Simulation summary

optB88-vdW gives Mn5Au (P-62m) a magnetic moment of 2.8 Bohr magnetons per atom.
r2SCAN gives Mg2SeS (P-4m2) a volume per atom of 24 Å^3/atom.
r2SCAN gives Hf$_{2}$Ti$_{2}$NbN$_{5}$ (R-3m) (-1.2% biaxial strain in the (0001) plane) an ε$_{zz}$ (z normal to the (0001) plane) of 0.948 %.
r2SCAN predicts that NiHgC$_{6}$N$_{6}$ (Fm-3m) has an average electron effective mass of 1.50 m_0.
rVV10 gives MoTi$_{2}$SnS$_{8}$ (P3m1) a formation energy of -1.0 eV atom⁻¹.
HSE06 predicts that Li$_{3}$MoO$_{3}$Cl$_{3}$ (R3) has a calculated density of 2.975 g/cm3, an avg. NN distance r$_{NN}$ of 2.120 angstrom, an a of 5.768 angstrom, a lattice constant c of 15.76 angstrom and a mean Cl-site bond distance (CN = 4) of 2.458 angstrom.
r2SCAN gives GaSbO$_{4}$ (C2/m) (+1.5% shear strain between [010] and [001]) an avg. NN distance r$_{NN}$ of 1.903 angstrom, a min. Ga–1NN distance of 1.819 angstrom and a longest Ga bond length in the first coordination shell of 2.228 angstrom.
r2SCAN predicts that BiSbTe$_{2}$O$_{7}$ (C2/c) has a theoretical E$_{g}$ of 2.6 eV.
r2SCAN+rVV10 gives ScGe$_{2}$InTe$_{5}$ (P3m1) (on the lattice of ScGe2BiTe5) an avg. NN distance r$_{NN}$ of 2.918 angstrom and a mean In-site bond distance (CN = 6) of 3.030 angstrom.
r2SCAN-L predicts that Mo$_{4}$Fe (I4/m) (remark: doubtful: it includes the strain energy of another functional's geometry) has a formation energy of 0.1 eV atom⁻¹.
PBEsol gives V$_{2}$WRe$_{2}$ (R-3m) a formation energy of -0.2 eV atom⁻¹.
r2SCAN gives Zr$_{2}$AuZn$_{3}$ (R-3m) a volume per atom of 17 Å^3/atom.
HSEsol predicts that MgNi5Sn (P4/mmm) (on the lattice of MgPd5Sn) has a theoretical E$_{g}$ of 0.0 eV.
HSE06 predicts that BeCu$_{2}$GeS$_{4}$ (Ama2) (remark: doubtful: two programs disagree under PBEsol) has an index of refraction n for 589 nm light of 2.740.
rev-vdW-DF2 predicts that In$_{2}$GaSe$_{2}$S (P3m1) (at 1 GPa) has a harmonic average of the effective mass of holes over crystal directions of 0.115 m_0.
r2SCAN predicts that NiSb$_{4}$Te$_{7}$ (P-3m1) (remark: doubtful: the average over energy may be far from the value at the Fermi level itself, and can even change the other way) has a near-Fermi-level density of states (DOS, window half-width ≈ 0.4 eV) of 0.441 states/eV per atom.
HISS gives Hf$_{3}$InP (Cmcm) (+2.4% uniaxial strain along [010], other dimensions held) a near-Fermi-level density of states (DOS, window half-width ≈ 0.2 eV) of 0.517 states/eV per atom.
r2SCAN predicts that Ti$_{2}$Al$_{3}$Pt$_{3}$ (R-3m) has a theoretical E$_{g}$ of 0.0 eV.
r2SCAN predicts that CeNiMg (P-62m) has a volume per atom of 20 Å^3/atom.
HSE06 predicts that ordered Cs$_{1.5}$Rb$_{0.5}$IrClBr$_{5}$ (Pmm2) (at 4 GPa) (remark: doubtful: the run may have ended in a false, metastable or unconverged electronic or spin state) has a magnetic moment of 0.0 Bohr magnetons per atom.
HSE06 predicts that Co$_{4}$Ni$_{5}$Pt (Amm2) (+1.8% shear strain between [100] and [001]) (remark: doubtful: the cells may be in different spin or electronic states, so their differences needn't come from the stated change) has a magnetic moment of 1.2 Bohr magnetons per atom.
HSE06 gives Hf$_{2}$PdO (Cmcm) (on the lattice of Hf2PdN) a theoretical E$_{g}$ of 0.0 eV.
PBEsol gives NbMoSnC (P-3m1) a formation energy of -0.3 eV atom⁻¹.
MN12-L gives LaPtGaN (P4/nmm) a near-Fermi-level density of states (DOS, window half-width ≈ 0.2 eV) of 0.289 states/eV per atom.
BEEF-vdW predicts that InGaSSe (P63mc) has a volume per atom of 28 Å^3/atom.
HSE06 predicts that Ba$_{2}$MgAgAl$_{4}$ (C2/m) (+1.6% uniaxial strain along [010], other dimensions held) has a theoretical E$_{g}$ of 0.0 eV.
MVS gives BaLuCuCoO5 (P4mm) a reflectivity at 589 nm of 15.92 %, an index of refraction n for 589 nm light of 2.096, an extinction coefficient κ (λ = 589 nm) of 0.621, an index of refraction n for 193 nm light of 2.110 and an extinction coefficient κ (λ = 193 nm) of 0.591.
PBEsol predicts that Ti$_{6}$Y$_{2}$N (P-3m1) (at 4.5 GPa) has a volume per atom of 17 Å^3/atom.
PET-MAD-S 1.6 (machine-learned potential) gives Sc$_{2}$InAgSe$_{4}$ (P2/m) a volume per atom of 24 Å^3/atom.
MACE-MPA-0 (machine-learned potential) gives Cr$_{2}$B (I4/mcm) (+1% biaxial strain in the (001) plane) a strain-induced change in total energy of 3.496 meV per atom and an average in-plane normal stress (+ tensile, − compressive) of 5.904 GPa.
PBEsol predicts that Sr3Fe2SnS9 (P-3m1) has a volume per atom of 21 Å^3/atom.
PBEsol predicts that ordered NaBa$_{0.5}$Sr$_{0.5}$BO$_{3}$ (Cm) (+2% biaxial strain in the (100) plane, other dimensions held) has a harmonic average of the effective mass of holes over crystal directions of 2.352 m_0, a strain-induced change in total energy of 4.627 meV per atom and an average in-plane normal stress (+ tensile, − compressive) of 3.125 GPa.